r2SCAN+rVV10 run on ordered HgTe0.5Se0.5 [P-4m2, tetragonal] finished: density = 7.93 g/cc, signed distance to the hull of all other phases (positive above) = 24 meV per atom, atomization energy per atom = 1.86 eV atom⁻¹, DOS at EF = 0.01 per eV per atom